First-principles data

Q: What does r2SCAN with a full core hole give for an O atom (neighbours Ga at 1.83 Å (which has 4 O), Zn at 1.95 Å (4 O), In at 2.06 Å (5 O); 2.53 Å from the defect) at an O vacancy (charge 0; the missing O was bonded to 1 In and 2 Zn; nearest metals Zn at 1.9 Å, In at 1.9 Å, Zn at 2.3 Å, Ga at 2.8 Å and Ga at 3.0 Å) in glassy InGaZnO₄ (remark: such values missed their lab check; a learned potential made the glass)?
A: The O K-edge absorption onset shift relative to the same atom without the defect is -0.18 eV and the shift of the intensity-weighted mean energy of the O K-edge absorption vs. the same atom with the defect absent is -0.12 eV.